Calculated properties

Compound & Symmetry & System & Theory & Remark & Result \\
\hline
L12 Mg$_3$In & - & - & DFT (PBE) & - & minimum optical phonon frequency ω$_{min}$ at the Γ point (imaginary modes negative) 121.6 cm⁻¹ \\
monoclinic niobium vanadium nitride (NbVN$_2$) & Cm, monoclinic & - & MACE-MPA-0 (machine-learned potential) & - & V/N 10.0 Å³/atom \\
AsP & - & ultrathin sheet & DFT (PBEsol) & - & formation energy per atom 0.11 eV atom⁻¹ \\
alumotantite (AlTaO$_4$) & - & - & DFT (PBEsol) & doubtful & electron effective mass 0.86 m_0 \\
HfSi5C6 & P3m1 & - & PET-MAD-S 1.6 (machine-learned potential) & without LO-TO splitting & top zone-centre optical mode 916 cm⁻¹ \\
tetragonal hafnium tin oxide (HfSnO$_4$) & I4$_1$/a, tetragonal & at 12 GPa & DFT (PBEsol) & - & electron effective mass 0.40 m_0 \\
cubic tin lead sulfide (Sn$_3$PbS$_4$) & Pm$\bar{3}$m, cubic & - & PET-OMAD-S (machine-learned potential) & - & V/N 24.1 Å³/atom \\
trigonal Sn$_3$Si$_5$C$_4$Ge$_4$ & P3m1, trigonal & at 2.5 GPa & DFT (PBEsol) & - & V/N 17.1 Å³/atom \\